Calculated properties

Crystal  Symmetry  Case  Functional  Result
A15 trichromium silicide  -  -  SOGGA  density of states within about 0.4 eV of the Fermi level 0.691 states/eV per atom
scandium polonide  P6_3/mmc  (11-20) face, slab thickness = 8.0 Å  DFT-r2SCAN  ionization potential 3.54 eV
NiCu2Al2  -  (0001) film, about 10 Å thick (on the ordered crystal's own axes)  DFT-PBEsol  density of states within about 0.2 eV of the Fermi level 0.623 states/eV per atom
Al3CoSc2  P6_3/mmc  -  DFT-PBEsol  lowest optical phonon at the zone centre (negative if imaginary) 100.0 cm⁻¹
CuLi2As  P-3m1  neutral vacant Li site (Va_{Li}) (site 2 of 2), calculated in a cell of 32 atoms  DFT-r2SCAN  density of states within about 0.4 eV of the Fermi level 0.091 states/eV per atom
ZnMg2Si  -  (010) slab, about 8 Å thick, orientation given in the ordered crystal's axes, with cadmium in place of the outermost magnesium  DFT-PBEsol  work function 4.48 eV
BeNa2GeSe4  I-4  -  DFT-HSE06  computed widest gap near the Fermi level 2.950 eV; computed gap between filled and empty levels 2.950 eV
RbNa2Bi  Fm-3m  (110) surface, 8.5 Å film  DFT-HSE06  ionization potential 3.28 eV